compound & symmetry & theory & V/N [Å³ per atom] \\
\hline
Pt$_2$Ni$_3$Al$_5$ intermetallic & C2/m, no. 12 & HSE06 & 12.9 \\